an intermediate of the gas-phase ligand exchange Hf(CH3)2Cl2 + Al(CH3)3 → Hf(CH3)3Cl + Al(CH3)2Cl, singlet, with both the old and the new bonds, off the path
functional: ωB97M-V//ωB97X-D3(BJ)
remark: not checked against measurements
relative enthalpy at 298 K (vs. separated reactants): -55.9 kJ mol⁻¹

the reactant complex of the gas-phase abstraction Cu(P(CH3)3)(acac) + CH3 → Cu(CH3C(O)CHC(CH2)O)(P(CH3)3) + CH4, doublet; acac: acetylacetonate
functional: r2SCAN-D4//ωB97X-D3(BJ)
remark: not checked against measurements
relative enthalpy at 298 K (vs. separated reactants): -65.7 kJ mol⁻¹

the product complex of the gas-phase abstraction Ru(C6H6)(chd) + F → Ru(cyclo[CH2CHCHCHCHCH])(C6H6) + HF, doublet; chd: 1,3-cyclohexadiene
functional: PBE0-D3(BJ)//ωB97X-D3(BJ)
remark: not checked against measurements
relative enthalpy at 298 K (vs. separated reactants): -232.0 kJ mol⁻¹

the reactant complex of the gas-phase protolysis ScCl3 + PH3 → Sc(PH2)Cl2 + HCl, singlet
functional: r2SCAN-D4//ωB97X-D3(BJ)
remark: not checked against measurements
relative enthalpy at 298 K (vs. separated reactants): -89.1 kJ mol⁻¹

InF3·CH3C(O)OH adduct preceding gas-phase protolysis to In(CH3C(O)O)F2 and HF, calculated as a singlet
functional: PBE0-D3(BJ)//ωB97X-D3(BJ)
remark: not checked against measurements
relative enthalpy at 298 K (vs. separated reactants): -151.5 kJ mol⁻¹

product complex of the gas-phase ligand exchange Cu(acac)2 + AlI3 → Cu(acac)I + Al(acac)I2, doublet; acac: acetylacetonate
functional: ωB97M-V//ωB97X-D3(BJ)
remark: not checked against measurements
relative enthalpy at 298 K (vs. separated reactants): -191.6 kJ mol⁻¹

the product complex of the gas-phase ligand exchange Hf(CH3)I3 + Al(CH3)3 → Hf(CH3)2I2 + Al(CH3)2I, singlet
functional: PBE0-D3(BJ)//ωB97X-D3(BJ)
remark: not checked against measurements
relative enthalpy at 298 K (vs. separated reactants): -62.0 kJ mol⁻¹

post-reactive complex in the gas-phase abstraction reaction of O atoms with In(CH3)3 to give In(CH2)(CH3)2 and OH, triplet state
functional: PW6B95-D3(BJ)//ωB97X-D3(BJ)
remark: not checked against measurements
relative enthalpy at 298 K (vs. separated reactants): -140.5 kJ mol⁻¹

the reactant complex of the gas-phase ligand exchange Ti(N(CH3)2)2Cl2 + BH3 → TiH(N(CH3)2)2Cl + BH2Cl, singlet
functional: PBE0-D3(BJ)//ωB97X-D3(BJ)
remark: not checked against measurements
relative enthalpy at 298 K (vs. separated reactants): -40.6 kJ mol⁻¹

intermediate of the gas-phase reaction Ru(C2H5)Cp(CO)2 + SiH3OH → Ru(OSiH3)Cp(CO)2 + C2H6, singlet, in which the incoming O or N is bound to a CO's carbon; second reactant: a molecular model of a lone silanol, in its smallest model; surface modeled: silica
functional: r2SCAN-D4//ωB97X-D3(BJ)
remark: not checked against measurements
relative enthalpy at 298 K (vs. separated reactants): 63.4 kJ mol⁻¹

the reactant complex of the gas-phase protolysis Ir(acac)(cod) + (CH3)3CNH2 → Ir((CH3)3CNH)(cod) + Hacac, singlet; Hacac: acetylacetone (enol), acac: acetylacetonate, cod: 1,5-cyclooctadiene
functional: PW6B95-D3(BJ)//ωB97X-D3(BJ)
remark: not checked against measurements
relative enthalpy at 298 K (vs. separated reactants): -20.7 kJ mol⁻¹

entrance-channel complex of the gas-phase BBr(CH2CH3)2 + Zn(C2H5)2 → B(CH2CH3)3 + Zn(C2H5)Br exchange reaction, calculated as a singlet
functional: ωB97M-V//ωB97X-D3(BJ)
remark: not checked against measurements
relative enthalpy at 298 K (vs. separated reactants): -24.3 kJ mol⁻¹